Computed values

1. Ti4Fe(100) surface [I4/m], d_slab = 14.1 Å: MS-PBEl (remark: doubtful: it includes the strain energy of another functional's geometry) surface energy per unit area 2.4 J m-2
2. LiCrBr4 [P2/m]: HISS calculated VBM–CBM gap 2.9 eV
3. Ta2W4Mo(010) surface [Cm], d_slab = 11.2 Å: MGGAC electron work function 4.9 eV
4. Pt2Bi3Te [P-3], molybdenum dopant on a bismuth site (MoBi), 1/18 substitution: HLE17 mean density of states in a window of roughly ±0.4 eV centred on E_F 0.519 states/eV per atom